InAg [#123], (001) in-plane biaxial strain of +1.2% by DFT-PBE -> frequency of the lowest Γ-point optical mode (negative values denote imaginary frequencies) 75.91 1/cm
AlCuCs2Cl6 [#123] by PET-OMAD-S (machine-learned potential) -> frequency of the lowest Γ-point optical mode (negative values denote imaginary frequencies) -102.4 1/cm
4H-SiC, (0001) in-plane biaxial strain of -0.8% by DFT-PBE -> frequency of the lowest Γ-point optical mode (negative values denote imaginary frequencies) 190.7 1/cm, average ε∞ 7.094; vs measured: unstrained SiC (4H, P63mc): electronic permittivity 6.56 (in the basal plane)
MoTi3Si3Ge [#6] by PET-OMat-S (machine-learned potential) -> frequency of the lowest Γ-point optical mode (negative values denote imaginary frequencies) 126.1 1/cm
delafossite YCuO2 [R-3m], -0.5% uniaxial strain along [0001] by DFT-PBEsol -> frequency of the lowest Γ-point optical mode (negative values denote imaginary frequencies) 122.7 1/cm, average ε∞ 5.032, long-wavelength refractive index n∞ averaged over polarisation directions 2.243, signed birefringence (nε − nω) -0.140
NbSSe, atomically thin sheet by PET-OMAD-S (machine-learned potential) -> frequency of the lowest Γ-point optical mode (negative values denote imaginary frequencies) 157.4 1/cm
Nb2N [#164] by PET-OMat-S (machine-learned potential) -> frequency of the lowest Γ-point optical mode (negative values denote imaginary frequencies) 123.0 1/cm
Na2LiF3 [P-3m1], +1% biaxial strain in the (0001) plane by DFT-PBE -> frequency of the lowest Γ-point optical mode (negative values denote imaginary frequencies) 103.5 1/cm